Computed values

Within r²SCAN, diffusion of the Al self-interstitial along the (112)[1-10] symmetric tilt grain boundary in θ-CuAl2 (remark: not checked against measurements; the defect's lowest form includes an antisite, and might come apart; a path might leave an antisite behind; may depend on the cell's width) is found to have an E_m along [11-1] of 0.99 eV, an excess migration barrier over bulk for the easiest direction of 0.10 eV and a migration barrier in the easiest direction minus the bulk's, plus the segregation energy of -0.98 eV. Li migration by the vacancy mechanism in Ru2Al3 in I4/mmm (on Ru's site, paired with a vacancy of Ru) was studied in RPBE on r²SCAN geometries (remark: not checked against measurements; an upper bound; activation energies built on it missed their lab check), where its activation energy for migration within the (001) plane equals 3.04 eV, its E_m (3D), upper bound equals 5.58 eV and its energy of the highest solute–vacancy exchange transition state above the lowest-energy solute–vacancy pair equals 1.62 eV.